Simulation summary

r2SCAN meta-GGA predicts that La2RuAu (space group P4/mmm) has a small-sphere absorption in water over the 400–700 nm range of 14 μm²/μm³ and a small-sphere absorption in water over the 700–1350 nm range of 5.7 μm²/μm³. r2SCAN meta-GGA predicts that AgHg2TcF6 (space group P2/m) has an abs(m_spin) on Tc (SOC) of 1.66 μB and a total m_s (with SOC) of 2.98 μB per formula unit.